## CrPt12Cu3 [P4/mmm, tetragonal]
r2SCAN meta-GGA results
states at Fermi level with spin-orbit coupling: 0.89 per eV per atom
cohesive energy with spin-orbit coupling: 4.98 eV/atom

## Bi4Au3O12 [Im-3, cubic]
r2SCAN meta-GGA results
states at Fermi level with spin-orbit coupling: 0.15 per eV per atom

## YHf2Ir3 [P4/mmm, tetragonal]
r2SCAN meta-GGA results
states at Fermi level with spin-orbit coupling: 0.67 per eV per atom
cohesive energy with spin-orbit coupling: 6.85 eV/atom

## LaPd8Pt4 [I4/mmm]
r2SCAN meta-GGA results
states at Fermi level with spin-orbit coupling: 1.00 per eV per atom

## Y6Bi5Sb [C2/m, monoclinic]
r²SCAN+rVV10 results
states at Fermi level with spin-orbit coupling: 0.15 per eV per atom

## Yb3Cu4Ge4 [Immm, orthorhombic]
r2SCAN meta-GGA results
states at Fermi level with spin-orbit coupling: 1.62 per eV per atom

## Ti2Rh9Ir [P4/mmm, tetragonal]
r2SCAN meta-GGA results
states at Fermi level with spin-orbit coupling: 0.72 per eV per atom
cohesive energy with spin-orbit coupling: 5.70 eV/atom

## ScIr2B2 [I4/mmm, tetragonal]
r2SCAN meta-GGA results
states at Fermi level with spin-orbit coupling: 0.36 per eV per atom
cohesive energy with spin-orbit coupling: 6.59 eV/atom